Task: estimate the PBEsol result for K2RbSc3Te6 (Cm).
Answer: atomic volume 32 Å³ per atom

Q: What does HSE06 give for Cs4H4S2TeSe (No. 8)?
A: The atomic volume is 35 Å³ per atom.

Task: estimate the HSE06 result for ordered ScAl0.75Ga0.25O3 (No. 2).
Answer: atomic volume 9 Å³ per atom

Task: estimate the PET-MAD-S 1.6 (machine-learned potential) result for VRhIn (No. 129).
Answer: atomic volume 16 Å³ per atom

Task: estimate the PBEsol result for Cs2HfCl6 (Fm-3m).
Answer: atomic volume 31 Å³ per atom

Task: estimate the MACE-MPA-0 (machine-learned potential) result for CdV2Te4 (C2/m).
Answer: atomic volume 27 Å³ per atom

Q: What does LDA give for CuBC4N4 (No. 215)?
A: The atomic volume is 15 Å³ per atom.

Q: What does HSE06 give for InGa5PBi5 (P3m1)?
A: The atomic volume is 31 Å³ per atom.